First-principles data

1. elementary step CF3C(O)O* + * → CF2C(O)O* + F* on Rh(100): harmonic transition-state theory on r2SCAN+rVV10//rev-vdW-DF2 (remark: the same calculation in rev-vdW-DF2 missed its lab check on barriers) log10 of the forward rate constant in s⁻¹ (200 °C) 0.8, log10 of the forward rate constant in s⁻¹ (300 °C) 2.9, log10 of the forward rate constant in s⁻¹ (400 °C) 4.4, log10 of the backward rate constant in s⁻¹ (300 °C, per site at unit coverages) -1.4
2. N2O(ads) → N2(ads) + O(ads) on Ru(0001) with 0.6 nm⁻² of preadsorbed para-cymene, 1.59 nm² cell, cymene: p-cymene: harmonic transition-state theory on RPBE//rev-vdW-DF2 log10 of the forward rate constant in s⁻¹ (200 °C) 11.6, log10 of the forward rate constant in s⁻¹ (300 °C) 11.8, log10 of the forward rate constant in s⁻¹ (400 °C) 11.9, log10 of the backward rate constant in s⁻¹ (300 °C, per site at unit coverages) -15.3
3. the reaction CH2OH* → HCHO* + H* on N-terminated ε-TaN(10-11): harmonic transition-state theory on rev-vdW-DF2 (remark: this method missed its lab check on barriers) log10 of the forward rate constant in s⁻¹ (200 °C) 9.9, log10 of the forward rate constant in s⁻¹ (300 °C) 10.4, log10 of the forward rate constant in s⁻¹ (400 °C) 10.7, log10 of the backward rate constant in s⁻¹ (300 °C, per site at unit coverages) -6.1
4. reaction Si2H6* → 2 SiH3* on Ni/Si-terminated NiSi(111) precovered with 1.9 dmap per nm², 1.54 nm² cell, dmap: 1-dimethylamino-2-propoxide: harmonic transition-state theory on RPBE//rev-vdW-DF2 (remark: an adsorbed state may be short-lived; the layer has a lower arrangement that the search missed; the reactant is unbound in this method, so this means little) log10 of the forward rate constant in s⁻¹ (200 °C) 5.9, log10 of the forward rate constant in s⁻¹ (300 °C) 7.0, log10 of the forward rate constant in s⁻¹ (400 °C) 7.8
5. reaction Al(EtCp)I2* → AlI2* + (EtCp)* on Al-terminated Ni2Al3(10-11): harmonic transition-state theory on r2SCAN+rVV10//rev-vdW-DF2 (remark: the same calculation in rev-vdW-DF2 missed its lab check on barriers; an adsorbate's ring lies on the surface, and has nearly left its metal) log10 of the forward rate constant in s⁻¹ (200 °C) 8.1, log10 of the forward rate constant in s⁻¹ (300 °C) 8.9, log10 of the forward rate constant in s⁻¹ (400 °C) 9.4
6. the reaction HCOOH* → HCO* + OH* on Mo(321) precovered with 2.7 CH2CHCH2 per nm², 1.11 nm² cell: harmonic transition-state theory on RPBE//rev-vdW-DF2 log10 of the forward rate constant in s⁻¹ (200 °C) 9.5, log10 of the forward rate constant in s⁻¹ (300 °C) 10.1, log10 of the forward rate constant in s⁻¹ (400 °C) 10.6, log10 of the backward rate constant in s⁻¹ (300 °C, per site at unit coverages) -1.2
7. splitting of surface-bound MoF5 into adsorbed MoF4 and one fluorine adatom on the silicon-terminated (110) face of Mo3Si precovered with 17.7 molybdenum atoms per square nanometer, surface cell area 1.35 nm²: harmonic transition-state theory on RPBE//rev-vdW-DF2 (remark: an adsorbed state may be short-lived; it may split as it lands; may be too fast, as any rise to the separated fragments isn't counted; further bonds break past the saddle) log10 of the forward rate constant in s⁻¹ (200 °C) 12.4, log10 of the forward rate constant in s⁻¹ (300 °C) 12.4, log10 of the forward rate constant in s⁻¹ (400 °C) 12.4
8. elementary step cyclo[C(CC)CHCHCHCH]* → cyclo[C(CC)CCHCHCH]* + H* on the Al/Ru-terminated RuAl(110) surface: harmonic transition-state theory on optB88-vdW//rev-vdW-DF2 (remark: the same calculation in rev-vdW-DF2 missed its lab check on barriers) log10 of the forward rate constant in s⁻¹ (200 °C) 7.6, log10 of the forward rate constant in s⁻¹ (300 °C) 8.6, log10 of the forward rate constant in s⁻¹ (400 °C) 9.3, log10 of the backward rate constant in s⁻¹ (300 °C, per site at unit coverages) 8.3
9. the reaction HfH(cyclo[CCHCHCHCH])Cp(NH)Cl* → Hf(cyclo[CCHCHCHCH])Cp(NH)Cl* + H* on Hf/N-terminated HfN(100): harmonic transition-state theory on r2SCAN+rVV10//rev-vdW-DF2 (remark: the same calculation in rev-vdW-DF2 missed its lab check on barriers; the saddle has no imaginary mode on a rigid slab) log10 of the forward rate constant in s⁻¹ (200 °C) 2.0, log10 of the forward rate constant in s⁻¹ (300 °C) 3.8, log10 of the forward rate constant in s⁻¹ (400 °C) 5.1, log10 of the backward rate constant in s⁻¹ (300 °C, per site at unit coverages) 9.7
10. the reaction Mo(C6H6)2* → Mo(cyclo[CCHCHCHCHCH])(C6H6)* + H* on Mo/N-terminated β-Mo2N(001): harmonic transition-state theory on r2SCAN+rVV10//rev-vdW-DF2 (remark: the same calculation in rev-vdW-DF2 missed its lab check on barriers; an adsorbed state has a lower form, perhaps behind a barrier) log10 of the forward rate constant in s⁻¹ (200 °C) 11.1, log10 of the forward rate constant in s⁻¹ (300 °C) 11.5, log10 of the forward rate constant in s⁻¹ (400 °C) 11.7
11. the reaction ZrCp2Cl2* + H* → ZrCp2Cl* + HCl* on Al-terminated D023-ZrAl3(110): harmonic transition-state theory on optB88-vdW//rev-vdW-DF2 (remark: the same calculation in rev-vdW-DF2 missed its lab check on barriers; the path's real top is probably higher; only an estimate, as no saddle converged) log10 of the forward rate constant in s⁻¹ (200 °C, per site at unit coverages) -4.7, log10 of the forward rate constant in s⁻¹ (300 °C, per site at unit coverages) -1.5, log10 of the forward rate constant in s⁻¹ (400 °C, per site at unit coverages) 0.7, log10 of the backward rate constant in s⁻¹ (300 °C, per site at unit coverages) 9.1
12. reaction (CH3)2NNH2* → N(CH3)2* + NH2* on Ir(111) precovered with 1.9 hfac per nm², 1.61 nm² cell, hfac: hexafluoroacetylacetonate: harmonic transition-state theory on r2SCAN+rVV10//rev-vdW-DF2 (remark: the same calculation in rev-vdW-DF2 missed its lab check on clean surfaces' barriers; may be too fast, as any rise to the separated fragments isn't counted) log10 of the forward rate constant in s⁻¹ (200 °C) 9.4, log10 of the forward rate constant in s⁻¹ (300 °C) 10.2, log10 of the forward rate constant in s⁻¹ (400 °C) 10.8
13. reaction Cu(dmap)2* → Cu(CH3N(CH3)CH2CH(CH2)O)(dmap)* + H* on Al-terminated θ-CuAl2(001) precovered with 21.9 Cu per nm², 1.83 nm² cell, dmap: 1-dimethylamino-2-propoxide: harmonic transition-state theory on rev-vdW-DF2 (remark: this method missed its lab check on clean surfaces' barriers; the surface itself rearranges; a bond is so stretched that an adsorbate may be little more than its pieces; the layer has a lower arrangement that the search missed; the layer is metastable; may be too fast, as any rise to the separated fragments isn't counted) log10 of the forward rate constant in s⁻¹ (200 °C) -4.5, log10 of the forward rate constant in s⁻¹ (300 °C) -1.5, log10 of the forward rate constant in s⁻¹ (400 °C) 0.6
14. the reaction Mo(N(CH3)2)4* + H* → Mo(N(CH3)2)3* + HN(CH3)2* on Mo/Si-terminated tetragonal MoSi2(110): harmonic transition-state theory on rev-vdW-DF2 (remark: this method missed its lab check on barriers; the saddle is only one stage's, and another may be higher; DFT didn't follow the whole path) log10 of the forward rate constant in s⁻¹ (200 °C, per site at unit coverages) -0.9, log10 of the forward rate constant in s⁻¹ (300 °C, per site at unit coverages) 1.5, log10 of the forward rate constant in s⁻¹ (400 °C, per site at unit coverages) 3.3, log10 of the backward rate constant in s⁻¹ (300 °C, per site at unit coverages) -6.5
15. the reaction Sc(Me-amd)Cp2* → ScCp2* + Me-amd* on Al/Sc-terminated Al3Sc(111) precovered with 2.0 Me-amd per nm², 2.03 nm² cell, Me-amd: N,N'-dimethylacetamidinate: harmonic transition-state theory on RPBE//rev-vdW-DF2 (remark: may be too fast, as any rise to the separated fragments isn't counted; the reactant is unbound in this method, so this means little) log10 of the forward rate constant in s⁻¹ (200 °C) -33.6, log10 of the forward rate constant in s⁻¹ (300 °C) -26.1, log10 of the forward rate constant in s⁻¹ (400 °C) -20.9
16. elementary step CH2CCH2* + * → CH2CCH* + H* on Co(0001): harmonic transition-state theory on r2SCAN+rVV10//rev-vdW-DF2 (remark: the same calculation in rev-vdW-DF2 missed its lab check on barriers; the program warned about an electronic state; the saddle is mainly another motion than the bond's breaking) log10 of the forward rate constant in s⁻¹ (200 °C) 11.4, log10 of the forward rate constant in s⁻¹ (300 °C) 11.7, log10 of the forward rate constant in s⁻¹ (400 °C) 11.8
17. reaction Ni(EtCp)* + H* → Ni* + EtCpH* on Al-terminated NiAl(100), EtCpH: 1-ethylcyclopentadiene: harmonic transition-state theory on RPBE//rev-vdW-DF2 (remark: the saddle is only one stage's, and another may be higher; DFT didn't follow the whole path; the saddle is mainly another motion than the bond's breaking) log10 of the forward rate constant in s⁻¹ (200 °C, per site at unit coverages) -11.7, log10 of the forward rate constant in s⁻¹ (300 °C, per site at unit coverages) -7.7, log10 of the forward rate constant in s⁻¹ (400 °C, per site at unit coverages) -5.0, log10 of the backward rate constant in s⁻¹ (300 °C, per site at unit coverages) -2.0
18. elementary step CH2CHCH2* + * → CH2CCH2* + H* on Pt(111): harmonic transition-state theory on rev-vdW-DF2 (remark: this method missed its lab check on barriers) log10 of the forward rate constant in s⁻¹ (200 °C) 6.3, log10 of the forward rate constant in s⁻¹ (300 °C) 7.6, log10 of the forward rate constant in s⁻¹ (400 °C) 8.5, log10 of the backward rate constant in s⁻¹ (300 °C, per site at unit coverages) 7.7
19. reaction cyclo[CH(Si)CHCHCHCH]* → (Cp)* + Si* on Si-terminated Mo5Si3(110): harmonic transition-state theory on RPBE//rev-vdW-DF2 log10 of the forward rate constant in s⁻¹ (200 °C) 4.4, log10 of the forward rate constant in s⁻¹ (300 °C) 6.0, log10 of the forward rate constant in s⁻¹ (400 °C) 7.1, log10 of the backward rate constant in s⁻¹ (300 °C, per site at unit coverages) 10.4
20. Si2Cl6* → 2 SiCl3* on Si-terminated NbSi2(10-12) with 13.7 nm⁻² of preadsorbed Si, surface cell area 1.53 nm²: harmonic transition-state theory on r2SCAN+rVV10//rev-vdW-DF2 (remark: the same calculation in rev-vdW-DF2 missed its lab check on clean surfaces' barriers; the layer has a lower arrangement that the search missed; DFT didn't follow the whole path; may be too fast, as any rise to the separated fragments isn't counted) log10 of the forward rate constant in s⁻¹ (200 °C) 4.1, log10 of the forward rate constant in s⁻¹ (300 °C) 5.5, log10 of the forward rate constant in s⁻¹ (400 °C) 6.6, log10 of the reaction probability per collision from the gas (300 °C) -6.6
21. reaction Al(N(CH3)2)(acac)* → Al(N(CH3)2)* + acac* on Al/Cu-terminated η2-CuAl(001) (axes b < c < a), acac: acetylacetonate: harmonic transition-state theory on optB88-vdW//rev-vdW-DF2 (remark: the same calculation in rev-vdW-DF2 missed its lab check on barriers) log10 of the forward rate constant in s⁻¹ (200 °C) -2.4, log10 of the forward rate constant in s⁻¹ (300 °C) 0.7, log10 of the forward rate constant in s⁻¹ (400 °C) 2.8, log10 of the backward rate constant in s⁻¹ (300 °C, per site at unit coverages) 5.1
22. the reaction cyclo[C(CH3)(SiH3)CHCHCHCH]* → cyclo[C(CH3)(SiH2)CHCHCHCH]* + H* on Si-terminated ZrSi2(021) (axes c < a < b): harmonic transition-state theory on RPBE//rev-vdW-DF2 (remark: the reactant is unbound in this method, so this means little) log10 of the forward rate constant in s⁻¹ (200 °C) 11.6, log10 of the forward rate constant in s⁻¹ (300 °C) 11.9, log10 of the forward rate constant in s⁻¹ (400 °C) 12.1
23. splitting of surface-bound TaBr5 into adsorbed TaBr4 and one bromine adatom on the silicon-terminated (10-12) face of TaSi2 precovered with 7.9 chlorine atoms per square nanometer, surface cell area 1.53 nm²: harmonic transition-state theory on r2SCAN+rVV10//rev-vdW-DF2 (remark: the same calculation in rev-vdW-DF2 missed its lab check on clean surfaces' barriers; the surface itself rearranges; the layer rearranges into a lower form than its reference; counts from the reactant's rearranged layer; the top may be too high, as its layer is in a higher form than the reactant's; may include a further rebuilding of the surface; may be too fast, as any rise to the separated fragments isn't counted) log10 of the forward rate constant in s⁻¹ (200 °C) -0.6, log10 of the forward rate constant in s⁻¹ (300 °C) 1.7, log10 of the forward rate constant in s⁻¹ (400 °C) 3.4
24. SiFI3* → SiI3* + F* on Co/Si-terminated CoSi2(110): harmonic transition-state theory on rev-vdW-DF2 (remark: this method missed its lab check on barriers; the path may rise further; only an estimate, as no saddle converged; further bonds break past the saddle) log10 of the forward rate constant in s⁻¹ (200 °C) 12.1, log10 of the forward rate constant in s⁻¹ (300 °C) 12.1, log10 of the forward rate constant in s⁻¹ (400 °C) 12.1, log10 of the backward rate constant in s⁻¹ (300 °C, per site at unit coverages) 3.9, log10 of the reaction probability per collision from the gas (300 °C) 0.0